Computed values

compound, symmetry, method, in-plane electron effective mass m*ab [m_e], effective electron mass in the c direction [m_e]
La6MoO12, R-3, DFT (r2SCAN), 20, 10
RbAc2US6, R3, r2SCAN+rVV10, 14, 7.8